Computed values

crystal & space group & method & average volume per atom [Å^3/atom] \\
\hline
Ge3O4 & #55 & r2SCAN+rVV10 & 12.7 \\
CuIn & #191 & PET-OMAD-S (machine-learned potential) & 18.0 \\